Simulation summary

## pristine RuAl (110) facet, surface Ru atom (bonded to 6 Al and 4 Ru, and to 2 C of the adsorbate; 0.2 Å above the adsorbate-free surface's top heavy atom) beside intact adsorbed tricarbonyl(2,3-dimethylbutadiene)ruthenium, surface coverage 1.00 nm⁻²
r2SCAN on r2SCAN+rVV10 geometries results
remark: at best metastable, as a reacted form is lower
Ru Bader charge (ground state): -1.00 e
Ru Bader charge (core-hole state, incl. hole charge): -1.00 e

## thermal atomic layer deposition of TiSi2 from Ti(CH3)Cl3 and then SiH2Cl2 on the silicon-terminated C54-TiSi2(111) surface, doses: 10 Pa for 2 s then 100 Pa for 10 s, with 5 s purges
a mean-field microkinetic model on r2SCAN+rVV10//rev-vdW-DF2 (worse than guessing on published processes) results
remark: this model missed its lab check; the model has no sink for the precursor's carbon, so any that stays limits growth; saturation is unsure, as dense layers rebuild the surface; no growth of TiSi2, with solid SiC favoured; that may be false, as this functional puts deposition too far uphill
net Si GPC at 100 °C: 0.00 atoms/nm²
net Ti GPC at 100 °C: 0.00 atoms/nm²
net Si GPC at 200 °C: 0.00 atoms/nm²
net Ti GPC at 200 °C: 0.00 atoms/nm²

## corundum (Al2O3), N–N defect pair (N_O–N_O), charge +2, spin 1, about C1 symmetry, nucleus: O with 4 Al at 1.85 to 2.01 Å, 3.24 Å from the atom with the most spin
HSE06 results
a_iso(¹⁷O): -5.53 MHz
oxygen-17 anisotropic hyperfine constant b, defined by A∥ = a + 2b: -2.48 MHz
quadrupolar coupling constant χ of oxygen-17: 2.31 MHz
asymmetry parameter of the electric-field-gradient (EFG) tensor: 0.40
Voronoi spin population of the atom: 0.026 electrons
local s-channel spin population (PAW-sphere projection): 0.001 electrons

## neutral Ti atom interacting with a neutral Cs atom in vacuum, best candidate found for the electronic ground state
scalar-relativistic r2SCAN results
ε_HOMO(R = 2.2 Å): -2.81 eV
ε_HOMO(R = 2.4 Å): -2.75 eV
ε_HOMO(R = 2.6 Å): -2.72 eV
ε_HOMO(R = 2.8 Å): -2.70 eV

## HfZrO4 (P21), Ta on Hf's site, an ordered alloy
r²SCAN results
remark: the spin is unsure
number of unpaired electrons in the +1 charge state: 0.0
number of unpaired electrons in the 0 charge state: 1
number of unpaired electrons in the -1 charge state: 2
number of unpaired electrons in the -2 charge state: 1
number of unpaired electrons in the -3 charge state: 0.0
Ta local moment for q = 0 (PAW sphere): 0.59 Bohr magnetons

## neutral Cs atom interacting with a neutral Re atom in vacuum, collision: head-on, energy: CM frame, electronic state: lowest found
scalar-relativistic r2SCAN results
remark: not checked against measurements; lacks spin-orbit coupling, which matters here
closest-approach distance at 1 eV: 2.333 angstrom
closest-approach distance at 3 eV: 2.099 angstrom
closest-approach distance at 10 eV: 1.822 angstrom
closest-approach distance at 30 eV: 1.570 angstrom
closest-approach distance at 100 eV: 1.278 angstrom

## reaction of the F⁻ anion with Si(OH)3–OSi(OH)F2 (model compound for SiO2) that cleaves the Si–O linkage in water, 3 added explicit waters, c(etchant) = 1 mol/L, along the associative path
r2SCAN-D4/SMD//B3LYP-D4 results
remark: this method missed its lab check
G_rel of the reactant complex (RC) at 25 °C, with the infinitely separated reactants set to zero: -20.2 kJ mol⁻¹
ΔG_TS1 relative to the sum of the isolated reactants (Si–F bond making, T = 25 °C): 21.3 kJ mol⁻¹
G(adduct intermediate) − G(separated reactants) at 25 °C: -7.6 kJ mol⁻¹
free energy of the second transition state (Si–O bond breaking) relative to the isolated reactants at 25 °C: 20.9 kJ mol⁻¹
relative Gibbs energy of the post-reaction complex (25 °C, separated reactants as zero): -9.7 kJ mol⁻¹

## c-Si, N–O defect pair (N_Si–O_i), charge 0, spin 1/2, about C1 symmetry, nucleus: Si with 3 Si at 2.32 to 2.33 Å, with the most spin
DD-PBE0 on HSE06 geometries results
remark: the isotropic part lacks core polarization
²⁹Si isotropic hf coupling (A_xx + A_yy + A_zz)/3: -204 MHz
axial spin-dipolar term b of the ²⁹Si A-tensor (A∥ = a_iso + 2b): -58.2 MHz

## LaAg2 (Imma), r2SCAN-optimized geometry with lattice parameters a < b < c
r²SCAN results
a-axis ρ₀λ figure of merit in the constant-mean-free-path approximation: 12.9 ×10⁻¹⁶ Ω m²
ρ₀λ product along b (constant mean free path approximation): 17.8 ×10⁻¹⁶ Ω m²
product of bulk resistivity and electron mean free path for current along c, with constant mean free path: 15.1 ×10⁻¹⁶ Ω m²
constant-mean-free-path ρλ (harmonic mean over the three principal axes): 15.0 ×10⁻¹⁶ Ω m²

## MoP (P-6m2), freestanding [2-1-10]-oriented nanowire, 1.58 nm in diameter,, 44 atoms per unit cell, composition Mo22P22
r²SCAN results
remark: magnetic here, unlike the bulk, perhaps spuriously; functionals differ widely on its moments
maximum atomic magnetic moment: 0.82 Bohr magnetons
minimum atomic magnetic moment m_min (negative when opposite to the largest moment): -0.59 Bohr magnetons
Σμ_i over all atoms in the 44-atom cell: 0.93 Bohr magnetons

## bare Ru(0001) slab, reaction Hf(MeCp)2Me(OMe) → C14H19HfO* + H* (by C-H scission; Hf(MeCp)2Me(OMe) = methoxo(methyl)bis(methylcyclopentadienyl)hafnium) at a full inhibitor layer of acetic acid (bound by AcOH → C2H3O2* + ½ H2; 7.6 per nm²), less one molecule per cell,, 1.57 nm² supercell, gas pressure 10 Pa
transition-state theory on r2SCAN+rVV10 results
remark: not checked against measurements; a product has no bond to the surface, and might desorb; with estimated vibrations
decadic logarithm of the reverse reaction rate constant, k in s⁻¹, at 250 °C: 4.3

## amorphous InGaZnO4 quenched at 270 K/ps, Ga atom (bonded to 5 O at 1.81 to 2.14 Å), no defects, quench #5
r²SCAN results
remark: such values missed their lab check; a learned potential made the glass
⁷¹Ga quadrupolar coupling constant C_Q: -24.4 MHz
EFG tensor asymmetry: 0.44

## amorphous Ga-Zn-O with Ga:Zn = 1:1, Ga atom (neighbours O at 1.87, 1.92, 1.99 and 2.21 Å; nearest metal Ga at 2.89 Å; 1.8 Å from the defect) with the most spin in its sphere at an O vacancy (charge +1; the missing O was bonded to 2 Ga and 1 Zn; nearest metals Ga at 1.8 Å, Zn at 2.0 Å, Ga at 2.7 Å, Ga at 3.5 Å and Ga at 3.6 Å)
r²SCAN results
remark: not checked against measurements; a learned potential made the glass; this method's Ga and In couplings were 30 to 70% too small in two measured radicals; the isotropic part lacks core polarization; this form is never the stable one in HSE06
A_iso(⁶⁹Ga): 2671 MHz
principal value of A(⁶⁹Ga) with the smallest magnitude: 2598 MHz
intermediate-magnitude principal value of the ⁶⁹Ga hyperfine tensor: 2600 MHz
largest-magnitude principal value of the ⁶⁹Ga hyperfine tensor: 2816 MHz

## amorphous In-Ga-Zn-O (In:Ga:Zn = 5:1:6), O atom (bonded to 1 In and 3 Zn at 1.99 to 2.14 Å), no defects, quench #4
r²SCAN results
remark: such values missed their lab check; a learned potential made the glass
¹⁷O C_Q: 3.53 MHz
EFG tensor asymmetry: 0.44

## interfacial Ni in the Cu(111)/Ta-TaN(0001) coincidence interface (Ta-terminated TaN, WC structure type), Γ = 1/0.66 atoms/nm², 4:3 interface supercell, twisted by 30°, TaN lattice strained -0.6% and -0.6%
r²SCAN results
remark: not checked against measurements; an idealized interface, with no sites tried inside the TaN; the host has moments that may be an artifact; the conductor would break within itself first
free-surface segregation energy, solute on the TaN fracture surface, referenced to a substitutional site in bulk copper (negative if bound): -0.27 eV

## O-site N dopant in amorphous InGaZnO (In/Ga/Zn = 4/1/1), O site, original bond lengths 1.98 Å (Ga) and 2.11, 2.23, 2.43 Å (In)
r²SCAN results
remark: a learned potential made the glass; not checked against measurements, and a related check on crystals missed; a single hole may be bound too weakly; one site in one model
donor ionization energy (+1/0): 0.51 eV
acceptor level (0/-1) below E_c: 0.48 eV
donor level (+1/0) above E_v: 0.83 eV
acceptor ionization energy (0/-1): 0.85 eV

## the reaction Cu(C2H5)* → Cu(C2H4)* + H* on Al-terminated θ-CuAl2(001)
optB88-vdW//rev-vdW-DF2 results
remark: this method puts whole depositions too far uphill
reaction energy at infinite separation of the adsorbed species: 0.23 eV

## the aqueous reaction CH3C(O)OOH + [Si(OH)3(SiH2BH3)]⁻ → CH3COOH + [Si(OH)3(OSiH2BH3)]⁻, undissociated molecules at 1 mol/L in pure water, no explicit solvent
ωB97M-V/C-PCM//B3LYP-D4 results
remark: checked against only a few measurements
reaction free energy at 25 °C: -551.9 kJ mol⁻¹

## HfO2 with the monoclinic P21/c crystal structure, coherent with the (101) plane of the polar phase at +2% biaxial strain, in its own most stable orientation
HSE06 on r2SCAN+rVV10 geometries results
remark: not checked against measurements
ΔE relative to the polar Pca2_1 film: 39.4 meV per formula unit

## the reaction Al(C2H5)* + H* → Al* + C2H6* on Al/Ir-terminated IrAl(110)
rev-vdW-DF2 results
Al-C bond length in the transition state (breaking bond): 2.16 angstrom
forming C-H bond distance at the TS: 1.43 angstrom
ν_imag of the transition state (magnitude, slab frozen): 1311 cm⁻¹
net charge on the adsorbate at the saddle point (Bader partitioning): 1.28 e
ZPE difference between transition state and initial state: -0.03 eV

## amorphous In-Ga-Zn oxide (In:Ga:Zn = 1:3:2), In atom (neighbours O at 2.10, 2.10, 2.23, 2.24, 2.40 and 2.44 Å; nearest metal Ga at 3.07 Å; 3.75 Å from the defect) at an O vacancy (charge +1; the missing O was bonded to 1 In and 3 Ga; nearest metals Ga at 1.6 Å, Ga at 1.8 Å, Ga at 2.3 Å, In at 2.4 Å and Ga at 3.2 Å)
HSE06 on r2SCAN geometries results
remark: not checked against measurements; a learned potential made the glass; this method's Ga and In couplings were 30 to 70% too small in two measured radicals; the isotropic part lacks core polarization; this form is never the stable one in HSE06
¹¹⁵In isotropic hyperfine coupling constant: 52.4 MHz
principal value of A(¹¹⁵In) with the smallest magnitude: 51.5 MHz
middle eigenvalue of the In-115 hyperfine matrix (ordered by magnitude): 51.6 MHz
strongest principal hyperfine coupling to the indium-115 nucleus: 54.2 MHz

## gas-phase dissociation Cu(acac)(OH2)⁻ (in loosely held pieces) → Cu(OH2)⁻ (as loosely held pieces) + acac, acac: acetylacetonato
ωB97M-V//ωB97X-D3(BJ) results
remark: not checked against measurements
dissociation energy at 0 K: 2.67 eV

## dried amorphous SiO2, with strained, exposed Si and 1.4 free OH per nm², C atom (in CH3O; bonded to 3 H and O) of reacted SiPh(OMe)3 (split into C8H11O2Si (on O) and CH3O (on Si)), coverage 0.69 per nm²
PBEsol ΔSCF on r2SCAN+rVV10 geometries results
remark: not checked against measurements; one small patch, and a learned potential made the glass; the surface is metastable, as it has a lower form; other products may be lower
core-level C 1s binding-energy shift (relative to C bonded to 3 H and O in gaseous SiPh(OMe)3): -0.55 eV

## amorphous TiO2 with 4.1 OH per nm², reaction O-H* + MoCl5 → O-MoCl4* + HCl at a full inhibitor layer of butylphosphonic acid (bound by BuPO3H2 + OH* → PC4H10O3* + H2O; 3.4 per nm²), less one molecule per cell,, 1.46 nm² cell
optB88-vdW//r2SCAN+rVV10 results
remark: not checked against measurements; from a constrained structure, not a true saddle; one patch of a glass that a learned potential made; the reference layer relaxed to a lower form
transition-state energy referenced to the reactants at infinite separation: 0.56 eV
reaction barrier from the adsorbed state: 1.85 eV
ΔE‡ shift of the TS level by the inhibitor (inhibited − uninhibited, best site on each): 1.46 eV